Calculated properties

| Crystal | Case | Functional | Remark | Net Ni growth per cycle (400 °C) [atoms/nm²] |
|---|---|---|---|---|
| thermal ALD of Ni on Ni(111) from Ni(EtCp)2, then CH3CH2I, then H2 | doses: 10 Pa for 2 s then 100 Pa for 10 s then 100 Pa for 10 s, with 5 s purges | a mean-field microkinetic model on r2SCAN+rVV10//rev-vdW-DF2 (worse than guessing on published processes) | this model missed its lab check; the model has no sink for the precursor's carbon, so any that stays limits growth; no growth of Ni; that may be false, as this functional puts deposition too far uphill; deposition starts late, within 200 more cycles | 0.00 |